With r²SCAN+rVV10, we obtain for BaAu2SiTe4 in I-42m an electric field gradient Vzz at Te of -45.8 ×10²¹ V/m² and an EFG asymmetry parameter η at the Te site of 0.63.
With r²SCAN shifted to the HSE06 gap, we obtain for Tl2CuCdF6 in I4/mmm a RI (long-wavelength limit) of 1.72, an optical permittivity ε_opt of 2.96, a refractive index n (λ = 589 nm) of 1.74, a Δn (long-wavelength limit) of 0.036, an optical anisotropy Δn (589 nm) of 0.039 and an Abbe coefficient of 46.